First-principles data

DFT (PBEsol) gives a (100) film of HfTiV₂O₈ (~10 Å thick, indexed on the ordered crystal's axes, outermost O replaced by Se) a mean density of states in a window of roughly ±0.2 eV centred on EF of 0.413 states/eV per atom, a spin polarization near EF of 87.36 % and a largest local magnetic moment (spin contribution) of 1.169 Bohr magnetons.
DFT (PBEsol) gives the (11-20) surface of Al2BPAs2 (P3m1) (7.5 Å film) a valence band maximum below the vacuum level of 5.21 eV.
Measurements on ZnS (sphalerite, F-43m) find a band gap of 3.8 eV (p-type). hybrid DFT (HSE06) gives Mg substituting for Zn (site 5 of 8) in ZnS (P3m1) (1 in 24) a calculated largest gap near EF of 3.352 eV and a calculated E_gap (HOMO-LUMO) of 3.352 eV.
PBEsol+DMFT predicts that monoclinic AlNbO₄ (C2/m) has a largest persistent d-electron local moment in the paramagnet of 0.042 Bohr magnetons and a largest unscreened (instantaneous) d-shell local moment of 1.372 Bohr magnetons.
DFT (PBEsol) gives a (110)-oriented Zr₅TaZn₄ surface (P4/mmm) (thickness t = 9.4 Å) a mean density of states in a window of roughly ±0.2 eV centred on EF of 1.059 states/eV per atom.
DFT (PBEsol) predicts that a (001) film of Y₃AlSe₂ (~13 Å thick, indexed on the ordered crystal's axes, outermost Y replaced by Sc) has a mean density of states in a window of roughly ±0.2 eV centred on EF of 0.281 states/eV per atom.
WC predicts that the (010) surface of Rb2Se5 (C2/m) (21.2 Å film) has an electron affinity χ of 3.80 eV.
DFT (r2SCAN) predicts that a (112̄0)-oriented KCrO₂ surface (P6₃/mmc) (thickness t = 4.6 Å) (remark: not the ground state) has a valence band maximum below the vacuum level of 2.19 eV.
DFT (PBEsol) predicts that a neutral Li interstitial in In3GaAl4N8 (P3m1) (48-atom cell) (remark: doubtful) has a total magnetization of the cell of 0.113 Bohr magnetons and a largest local magnetic moment (spin contribution) of 0.007 Bohr magnetons.
DFT (PBEsol) predicts that a Pt_Si center in TaSi₂ (P3₂12) (substitution level 1/18) has a substitution energy E_sub of 0.73 eV.
BEEF-vdW gives a (010)-oriented CdHgSeTe surface (Pmc2₁) (thickness t = 7.7 Å) (remark: doubtful: it includes the strain energy of another functional's geometry) a γ_surf of 0.19 J/m².
optPBE-vdW predicts that CsCr5Se8 (C2/m) has a largest local magnetic moment (spin contribution) of 2.994 Bohr magnetons.
DFT (PBEsol) gives a (112̄0)-oriented MgAs₂O₆ surface (P3̄1m) (thickness t = 9.6 Å) a calculated band gap of 1.99 eV.
r2SCAN+D3(BJ)-ATM+SOC gives a (010)-oriented La₃Bi₂Te surface (Immm) (thickness t = 9.8 Å) (remark: doubtful) a mean density of states in a window of roughly ±0.2 eV centred on EF of 0.361 states/eV per atom.
HISS gives a (112̄0)-oriented Mg₂Cd₃STe₄ surface (R3m) (thickness t = 6.7 Å) a calculated band gap of 2.94 eV.
PET-MAD-S 1.6 (machine-learned potential) predicts that Mg₆InBi₅ (P1̄) has a lowest ω_opt(Γ) (< 0 if imaginary) of 24.84 cm^-1.
DFT (r2SCAN) predicts that Ca₂Sn₂TeSeO₁₂ (C2) has a mixing energy relative to CaSnTeO₆ and CaSnSeO₆ in the P312 structure of 1.904 meV atom⁻¹.
DFT (PBEsol) gives a V_Ni⁰ center (site 2 of 3) in Ba₆Ni₅O₁₅ (R32) (26-atom supercell, referenced to the pure elements) a formation energy E_f of 2.90 eV.
PET-MAD-S 1.6 (machine-learned potential) predicts that Mg₂HgZn₂Te₅ (Imm2) (remark: without LO-TO splitting) has a highest Γ-point phonon frequency of 277 cm^-1.
DD-PBE0 predicts that a Nb_Si center in 3C-SiC (F4̄3m) (substitution level 1/27) has a calculated E_gap (HOMO-LUMO) of 0.000 eV.
hybrid DFT (HSE06) gives ordered Cs₀.₆Li₀.₄Br (Imm2) a calculated largest gap near EF of 5.454 eV and a calculated E_gap (HOMO-LUMO) of 5.454 eV.
DFT (r2SCAN) gives a V_I⁰ center (site 2 of 3) in ordered K₀.₂Na₀.₈I (Immm) (30-atom supercell, referenced to the pure elements) a formation energy E_f of 4.01 eV.
DFT (LDA) gives a Hᵢ⁰ center in Sr₂SnI₆ (R3̄m) (36-atom supercell, referenced to the pure elements) (remark: doubtful: it includes the strain energy of another functional's geometry) a formation energy E_f of 1.67 eV.
hybrid DFT (HSE06) predicts that Pb₂CdSeTe₂ (P3m1) has a cell volume per atom of 30.5 Å3/atom.
OFR2 gives Y₅Co₂Pt (Fmmm) a mean density of states in a window of roughly ±0.4 eV centred on EF of 0.923 states/eV per atom.
DFT (r2SCAN) predicts that a Hg_Zn center in BaCaZnS₃ (Cmcm) (substitution level 1/6) has a calculated largest gap near EF of 2.494 eV and a calculated E_gap (HOMO-LUMO) of 2.494 eV.
DFT (r2SCAN) predicts that a (010)-oriented BaSi surface (Pnma) (thickness t = 6.1 Å) has a workfunction of 2.55 eV.
DFT (PBEsol) gives a Fe_V center in corundum-type V₂O₃ (substitution level 1/16) (remark: doubtful) a substitution energy E_sub of 2.35 eV.
TASK gives a Si_Al center (site 3 of 4) in Ca₃YAl₈ (P3m1) (substitution level 1/24) a mean density of states in a window of roughly ±0.4 eV centred on EF of 0.436 states/eV per atom.
hybrid DFT (HSE06) predicts that Bi substituting for Sn (4-fold site) in La2Rh4GaSn3 (C222) (1 in 9) (remark: doubtful: it includes the strain energy of another functional's geometry) has a substitution energy E_sub of 0.41 eV.
DFT (r2SCAN) gives Cs₂Rb₂HgBi₂ (R3̄m) a cell volume per atom of 55.3 Å3/atom.
DFT (PBEsol) gives the (100) surface of Nb2Al3 (C2/m) (10.4 Å film) a γ_surf of 1.96 J/m².